DFT results

revPBE+D3(BJ) gives the (110) surface of SrCaPCl (space group P4/mmm) (9.1 Å film) an ionization potential of 3.3 eV.

PBE predicts that the (11-20) facet of Ga5P4As (space group #160) (5.9 Å thick film) has an ionization potential of 5.3 eV.

HSE06@PBE predicts that the (010) facet of Li3Al2GaO6 (space group #12) (4.3 Å thick film) has an ionization potential of 6.7 eV.

HSE06@PBE predicts that the (11-20) facet of wurtzite AlP (7.7 Å thick film) has an ionization potential of 6.3 eV.

PBE gives the (001) facet of HfSe2 (space group #14) (9.7 Å thick film) an ionization potential of 5.2 eV.

optB88-vdW predicts that the (010) facet of Ge5Si (space group #44) (d_slab = 6.1 Å, hydrogen termination) has an ionization potential of 4.9 eV.

r²SCAN gives the (10-10) facet of Ga3AlIn2N6 (space group #157) (9.9 Å thick film) an ionization potential of 5.6 eV.

HSE06@PBE predicts that the (10-10) facet of AlN (10.8 Å thick film) has an ionization potential of 6.6 eV. When AlN (P63mc) is measured, the ionisation energy is 9.5 eV (air-exposed epitaxial film, unchanged after sputter and anneal, synchrotron ARUPS).

r²SCAN predicts that the (100) surface of YSc2InN4 (space group I4/mmm) (4.6 Å film) has an ionization potential of 3.6 eV.

PBE predicts that the (110) facet of InAlN2 (space group #122) (10.0 Å thick film) has an ionization potential of 5.3 eV.

HSE06 predicts that the (100) surface of GeSi2 (space group C2/m) (5.8 Å film, hydrogen-capped) has an ionization potential of 5.3 eV.

PBEsol gives a (110) film of ZnSe (about 12 Å thick) an ionization potential of 5.7 eV.

LDA predicts that a nanosheet of SnGeBr2I2 (space group #10) (N = 3 layers) has an ionization potential of 6.4 eV.

PBEsol gives the (11-20) facet of MgBeO2 (space group #156) (13.5 Å thick film) an ionization potential of 5.2 eV.

PBE gives the (010) facet of BiSb3SeTe5 (space group #8) (8.5 Å thick film) an ionization potential of 4.9 eV.

PBEsol predicts that the (010) surface of K2BiSbTe4 (space group C2/m) (8.9 Å film) has an ionization potential of 4.4 eV.

RPBE predicts that the (11-20) facet of Rb2SnF6 (space group #164) (9.3 Å thick film) has an ionization potential of 8.0 eV.

PBE gives the (110) facet of roquesite (CuInS2) (7.9 Å thick film) an ionization potential of 5.1 eV. Experiment gives CuInS2 (I-42d) an ionisation energy of 5.05 eV.

PBEsol predicts that the (110) facet of altaite (PbTe) (13.6 Å thick film) has an ionization potential of 4.7 eV. In experiments on PbTe (Fm-3m), the ionisation energy is 4.9 eV (photoemission threshold).

HSE06@PBE gives the (10-10) surface of LuF3 (space group P-3m1) (9.9 Å film) an ionization potential of 11.2 eV.

PBE gives the (001) facet of Na3HF2 (space group #12) (6.3 Å thick film) an ionization potential of 4.8 eV.

PBE predicts that the (010) facet of In3P2As (space group #44) (6.4 Å thick film) has an ionization potential of 5.0 eV.

PBE+D3(BJ) predicts that a nanosheet of Ga2SeS (space group #160) (N = 2 layers) (remark: doubtful) has an ionization potential of 5.4 eV.

HSE06 predicts that a nanosheet of Sb3GaSeS3Te2 (remark: doubtful) has an ionization potential of 5.1 eV.